Calculated properties

## the gas-phase protolysis Si(CH3)3(N(CH3)2) + CH3OH → Si(CH3)2(N(CH3)2)(OCH3) + CH4
r²SCAN-D4//ωB97X-D3(BJ) results
remark: the same calculation in ωB97M-V missed its lab check on activation energies
activation enthalpy at 298 K (from separated reactants, singlet path): 160.5 kJ/mol